Simulation summary

With ωB97M-V/SMD//B3LYP-D4, we obtain for the first intermediate on the O–O-bond-retaining H2O2 route for aqueous cleavage of the Sn–O bond of SnF3–OSn(OH)3 (cluster model of SnO2) (3 further explicit waters, etchant at 1 mol/L, a path on which the metal first binds the new group; at this point: with the bond whole and a new group other than water on the metal) a Sn-O WBO (bond to leaving group) of 0.61, a net atomic charge of the tin centre from intrinsic atomic orbitals of 2.04 e and an IAO charge on the leaving O of -1.05 e.
Calculations on the first transition state in the aqueous cleavage of the Sn-O bond of SnF3-OSi(OH)3 (a cluster model of a silicate of Sn) by HCl (3 further explicit waters, etchant at 1 mol/L, its parts already together, a path on which the metal first binds the new group; at this point: Sn-Cl forms) with ωB97M-V/SMD//B3LYP-D4 yield a Sn-O WBO (bond to leaving group) of 0.59, a net atomic charge of the tin centre from intrinsic atomic orbitals of 2.03 e, an IAO charge on the leaving O of -1.03 e and a Wiberg bond index of the forming Sn–Cl bond of 0.25.
Calculations on the transition state in the aqueous cleavage of the Sn-O bond of Sn(OH)3-OZn(OH)(H2O)2 (a cluster model of an oxide of In, Ga, Zn or Sn, such as IGZO or ITO) by acid hydrolysis with H3O⁺ (3 further explicit waters, etchant at 1 mol/L, hydrolysis; at this point: Sn-O breaks and H transfer) with ωB97M-V/SMD//B3LYP-D4 yield a Sn-O WBO (bond to leaving group) of 0.19, a net atomic charge of the tin centre from intrinsic atomic orbitals of 1.96 e and an IAO charge on the leaving O of -0.88 e.